First-principles data

Q: What does HSE06 on r2SCAN geometries give for an O atom (bonded to 1 In and 2 Ga at 1.88 to 2.13 Å) in non-crystalline In-Ga oxide of metal composition In:Ga = 1:5 (melt-quench model no. 4, without defects) (remark: such values missed their lab check; a learned potential made the glass)?
A: The C_Q (e²qQ/h) of ¹⁷O is -4.25 MHz.

Q: What does LAK on r2SCAN geometries give for an O atom (bonded to 2 In and 2 Ga; 2.52 Å from the defect) at an O vacancy holding one H (charge +1; as H on metal; the missing O was bonded to 3 In and 1 Ga; nearest metals In at 2.1 Å, Ga at 2.2 Å, In at 2.2 Å, In at 2.5 Å and In at 3.4 Å) in non-crystalline In-Ga oxide of metal composition In:Ga = 3:1 (remark: such values missed their lab check; a learned potential made the glass)?
A: The C_Q (e²qQ/h) of ¹⁷O is 1.70 MHz.

Task: estimate the LAK on r2SCAN geometries result for an O atom (bonded to 1 In, 1 Ga and 2 Zn; 3.30 Å from the defect) at an O vacancy (charge 0; the missing O was bonded to 1 In, 1 Ga and 1 Zn; nearest metals Ga at 1.7 Å, Zn at 1.7 Å, In at 2.9 Å, Ga at 3.1 Å and Ga at 3.2 Å) in amorphous oxide with a metal composition of In:Ga:Zn = 1:2:1 (remark: such values missed their lab check; a learned potential made the glass; includes a lasting rearrangement of the glass).
Answer: C_Q (e²qQ/h) of ¹⁷O 2.36 MHz

Q: What does r²SCAN give for an O atom (bonded to 1 In and 4 Zn; to 1 In and 3 Zn without the defect; 2.95 Å from the defect) at interstitial H (charge +1; as a hydroxyl; nearest metals Zn at 2.4 Å, In at 2.5 Å, Zn at 2.5 Å, In at 2.6 Å and Zn at 2.7 Å) in amorphous oxide with a metal composition of In:Ga:Zn = 1:1:4 (remark: such values missed their lab check; a learned potential made the glass; includes a lasting rearrangement of the glass)?
A: The C_Q (e²qQ/h) of ¹⁷O is 2.36 MHz and the asymmetry ηQ of the quadrupole coupling tensor is 0.29.